Compound & Space group & Case & Method & Mean density of states in a window of roughly ±0.2 eV centred on EF [states/eV per atom] \\
\hline
V2RuCoSi2 & R-3m, #166 & -1% isotropic strain within the (0001) plane & DFT (PBE) & 0.915 \\